HSE06 gives Ru on Ba's site in rhombohedral BaTiO3 (R3m) (with the pure elements as reservoirs) (remark: a hybrid suits this metal reservoir poorly; not checked against measurements) a formation energy with Fermi level in mid gap of 6.88 eV, a most stable charge with Fermi level in mid gap of 1 e, a formation energy with Fermi level at valence band top (charge +4) of -0.38 eV, a formation energy with Fermi level at valence band top (charge +2) of 2.88 eV, a formation energy with Fermi level at valence band top (charge +1) of 4.80 eV and a formation energy with Fermi level at valence band top (charge 0) of 7.47 eV.